DFT results

compound & space group & case & theory & remark & result \\
\hline
Pb6SSe3Te2 & #12 & - & PET-OMAD-S (machine-learned potential) & without LO-TO splitting & top zone-centre optical mode 155 cm⁻¹ \\
Ti3ZrSi4 & #8 & +2% strain applied along the [100] axis & WC & - & atomic volume 15.6 A^3/atom \\
KAuC2 & P4/mmm & - & GGA-PBEsol & - & calculated band gap 1.75 eV \\
YMg2SbO6 & #148 & - & SevenNet-l3i5 (machine-learned potential) & without LO-TO splitting & top zone-centre optical mode 662 cm⁻¹ \\
RhSi2 & #225 & - & r²SCAN & - & atomic volume 15.0 A^3/atom \\
Pb2ZnCdAs4 & #82 & - & HSE06 & - & formation energy -0.07 eV/atom \\
Ga4P2AsSb & #156 & -1% strain applied along the [1-100] axis & r²SCAN & - & unit cell dimension a 3.973 Å; lattice parameter c 13.24 Å; mass per unit volume 4.898 g/cm^3; mean nearest-neighbor separation 2.409 Å; minimum first-shell distance around P 2.356 Å; maximum first-shell P–neighbour separation r_max 2.422 Å \\
Be2Mg2SSe3 & #156 & - & r²SCAN & - & atomic volume 20.8 A^3/atom \\